DFT results

Pt6Cu5Si (Immm) / r²SCAN / minimum Pt–Si interatomic distance: 2.51 Å / minimum Pt–Cu interatomic distance: 2.55 Å
Bi3InMo2O12 (C2/c) / r²SCAN / minimum Mo–O interatomic distance: 1.74 Å / minimum In–O interatomic distance: 2.13 Å / minimum Bi–O interatomic distance: 2.16 Å
C24H24MnN6O8S2 (P-1) / r²SCAN+rVV10 / minimum Mn–O interatomic distance: 2.14 Å
CdSbO2Cl (P21/m) / r²SCAN / minimum Sb–O interatomic distance: 1.99 Å / minimum Cd–O interatomic distance: 2.28 Å / minimum Cd–Cl interatomic distance: 2.58 Å
RaCuCmO2(BO3) (P4bm) / r²SCAN+U / minimum B–O interatomic distance: 1.38 Å / minimum Cu–O interatomic distance: 1.94 Å / Cm–O nearest-neighbor distance: 2.47 Å / minimum Ra–O interatomic distance: 2.82 Å
La2RhCuZn4 (Amm2) / r²SCAN / minimum Cu–Zn interatomic distance: 2.54 Å / minimum La–Rh interatomic distance: 2.63 Å / minimum Rh–Zn interatomic distance: 2.63 Å / minimum La–Cu interatomic distance: 2.80 Å
RbKSnSe3 (P-1) / r²SCAN+rVV10 / minimum Sn–Se interatomic distance: 2.47 Å / minimum K–Se interatomic distance: 3.28 Å / minimum Rb–Se interatomic distance: 3.46 Å
SmPuSbI2 (P3m1) / r²SCAN+rVV10 / minimum Sm–Sb interatomic distance: 3.07 Å / minimum Pu–Sb interatomic distance: 3.11 Å / minimum Pu–I interatomic distance: 3.20 Å / minimum Sm–I interatomic distance: 3.20 Å